monoclinic ordered Ga$_{0.125}$Al$_{0.875}$N (Cm, No. 8), Ru at the Ga position ($\mathrm{Ru_{Ga}}$), chemically ordered alloy; DD-RSH-CAM; zero-phonon energy for hole capture at a centre of charge 0 3.20 eV; reorganization energy for hole capture by the q = 0 defect 0.77 eV; ⟨ħω⟩ (h⁺ capture, initial q = 0) 83 meV; lower limit of the Huang-Rhys parameter for hole capture at q = 0 9.3; ΔE$_{b}$ (classical, nonradiative hole capture, q = 0) 1.91 eV; emission peak energy for radiative hole capture in charge state 0 2.43 eV
polar orthorhombic ZrO$_{2}$, Ir at the Zr position ($\mathrm{Ir_{Zr}}$); DD-RSH-CAM; ZPL (e⁻ capture at q = 0) 3.32 eV; Franck–Condon relaxation energy on electron trapping by the 0 charge state 0.98 eV; mean phonon energy ħω for electron capture at q = 0 77 meV; Huang–Rhys factor (lower bound) for electron capture in the 0 charge state 12.8; classical activation energy for non-radiative electron capture by a centre of charge 0 1.38 eV; PL band maximum ħω_max for radiative capture of a CBM electron in charge state 0 2.33 eV
tetragonal TiBaO$_{3}$ (P4mm, No. 99), Cu interstitial defect ($\mathrm{Cu_{i}}$); HSE06 (remark: the perfect host is probably unstable at 0 K; a lower state may be missing; this method missed its lab check on levels); ZPL (e⁻ capture at q = +3) 2.40 eV; Franck–Condon relaxation energy on electron trapping by the +3 charge state 1.08 eV; mean phonon energy ħω for electron capture at q = +3 78 meV; Huang–Rhys factor (lower bound) for electron capture in the +3 charge state 13.7; classical activation energy for non-radiative electron capture by a centre of charge +3 0.41 eV; PL band maximum ħω_max for radiative capture of a CBM electron in charge state +3 1.33 eV
wurtzite BeO (P6$_{3}$mc, No. 186), Ge at the Be position ($\mathrm{Ge_{Be}}$); r²SCAN with HSE06 band edges (remark: an unsure finite-size correction; a charge may not be stable); zero-phonon energy for hole capture at a centre of charge +1 5.01 eV; reorganization energy for hole capture by the q = +1 defect 1.83 eV; ⟨ħω⟩ (h⁺ capture, initial q = +1) 91 meV; lower limit of the Huang-Rhys parameter for hole capture at q = +1 20.1; ΔE$_{b}$ (classical, nonradiative hole capture, q = +1) 1.38 eV; emission FWHM at room temperature for hole capture in charge state +1 0.99 eV
orthorhombic GeAsSe (Pnna, No. 52), F at the Se position ($\mathrm{F_{Se}}$); r²SCAN+rVV10 with HSE06 band edges (remark: a charge may not be stable; this method missed its lab check on levels); zero-phonon energy for hole capture at a centre of charge 0 1.17 eV; reorganization energy for hole capture by the q = 0 defect 0.62 eV; ⟨ħω⟩ (h⁺ capture, initial q = 0) 13 meV; lower limit of the Huang-Rhys parameter for hole capture at q = 0 49.6; ΔE$_{b}$ (classical, nonradiative hole capture, q = 0) 0.12 eV; emission FWHM at room temperature for hole capture in charge state 0 0.43 eV
4H-SiC (P6$_{3}$mc, No. 186), vanadium at the Si position, lattice site of multiplicity 2 and Wyckoff letter a, bonded to 4 C, bond lengths averaging 1.88 Å; r²SCAN with HSE06 band edges (remark: this method missed its lab check on levels); ZPL (e⁻ capture at q = +1) 1.67 eV; Franck–Condon relaxation energy on electron trapping by the +1 charge state 0.35 eV; mean phonon energy ħω for electron capture at q = +1 93 meV; Huang–Rhys factor (lower bound) for electron capture in the +1 charge state 3.8; classical activation energy for non-radiative electron capture by a centre of charge +1 1.22 eV; photoluminescence linewidth at room temperature for recombination of a conduction-band electron with the defect in charge state +1 0.44 eV
rhombohedral ordered PbZr$_{0.5}$Ti$_{0.5}$O$_{3}$ (R3m, No. 160), W at the Zr position ($\mathrm{W_{Zr}}$); DD-RSH-CAM; zero-phonon energy for hole capture at a centre of charge +1 3.15 eV; reorganization energy for hole capture by the q = +1 defect 1.12 eV; ⟨ħω⟩ (h⁺ capture, initial q = +1) 76 meV; ΔE$_{b}$ (classical, nonradiative hole capture, q = +1) 0.92 eV; emission peak energy for radiative hole capture in charge state +1 2.03 eV; emission FWHM at room temperature for hole capture in charge state +1 0.72 eV
bixbyite In$_{2}$O$_{3}$ (Ia$\bar{3}$, No. 206), Ag at the In position ($\mathrm{Ag_{In}}$), 24d Wyckoff site with 6 oxygen neighbors, average site–O distance 2.19 Å; r²SCAN with HSE06 band edges; ZPL (e⁻ capture at q = +1) 1.43 eV; Franck–Condon relaxation energy on electron trapping by the +1 charge state 0.73 eV; mean phonon energy ħω for electron capture at q = +1 51 meV; Huang–Rhys factor (lower bound) for electron capture in the +1 charge state 14.3; classical activation energy for non-radiative electron capture by a centre of charge +1 0.17 eV; photoluminescence linewidth at room temperature for recombination of a conduction-band electron with the defect in charge state +1 0.52 eV
CuAu-ordered Ga$_{0.5}$Al$_{0.5}$As, C at the Al position ($\mathrm{C_{Al}}$), chemically ordered alloy; r²SCAN with HSE06 band edges (remark: this method missed its lab check on levels); zero-phonon energy for hole capture at a centre of charge 0 1.23 eV; reorganization energy for hole capture by the q = 0 defect 0.14 eV; ⟨ħω⟩ (h⁺ capture, initial q = 0) 29 meV; lower limit of the Huang-Rhys parameter for hole capture at q = 0 4.9; ΔE$_{b}$ (classical, nonradiative hole capture, q = 0) 2.10 eV; emission FWHM at room temperature for hole capture in charge state 0 0.21 eV
orthorhombic ordered Hf$_{0.5}$Zr$_{0.5}$O$_{2}$ (Cmmm, No. 65), Si at the O position ($\mathrm{Si_{O}}$), site 4g, first coordination shell of 1 Hf and 2 Zr, d$_{avg}$ = 2.10 Å; r²SCAN with HSE06 band edges (remark: an unsure finite-size correction); ZPL (e⁻ capture at q = +5) 2.82 eV; Franck–Condon relaxation energy on electron trapping by the +5 charge state 1.87 eV; photoluminescence linewidth at room temperature for recombination of a conduction-band electron with the defect in charge state +5 0.77 eV
α-Al$_{2}$O$_{3}$ (R$\bar{3}$c, No. 167), Au interstitial defect ($\mathrm{Au_{i}}$); HSE06 (remark: a lower state may be missing; the carriers may be the host's own; the guest may have taken a host atom's site; this method missed its lab check on levels); ZPL (e⁻ capture at q = +2) 5.22 eV; Franck–Condon relaxation energy on electron trapping by the +2 charge state 1.65 eV; mean phonon energy ħω for electron capture at q = +2 72 meV; classical activation energy for non-radiative electron capture by a centre of charge +2 1.93 eV; PL band maximum ħω_max for radiative capture of a CBM electron in charge state +2 3.57 eV; photoluminescence linewidth at room temperature for recombination of a conduction-band electron with the defect in charge state +2 0.86 eV
hexagonal MoTe$_{2}$, B interstitial defect ($\mathrm{B_{i}}$); r²SCAN+rVV10 with HSE06 band edges (remark: a lower state may be missing; a charge may not be stable); zero-phonon energy for hole capture at a centre of charge 0 0.71 eV; reorganization energy for hole capture by the q = 0 defect 0.29 eV; ⟨ħω⟩ (h⁺ capture, initial q = 0) 34 meV; lower limit of the Huang-Rhys parameter for hole capture at q = 0 8.7; ΔE$_{b}$ (classical, nonradiative hole capture, q = 0) 0.15 eV; emission FWHM at room temperature for hole capture in charge state 0 0.31 eV